gaseous Ni(CNMe), name: (methyl isocyanide)nickel by binary-encounter-Bethe (BEB) theory on G0W0 levels//ωB97X-D3(BJ) (remark: not checked against measurements) => maximum of the total ionization cross section σ_ion(E) for electron collisions 13.5 Å², electron energy at the ionization cross section maximum 88 eV
product complex of the gas-phase abstraction Rh(cod)Cp + F → Rh(cyclo[CH2CH2CHCHCH2CHCHCH])Cp + HF, doublet; cod: 1,5-cyclooctadiene by ωB97M-V//ωB97X-D3(BJ) (remark: not checked against measurements) => ΔH(298 K) relative to separated reactants -222.6 kJ/mol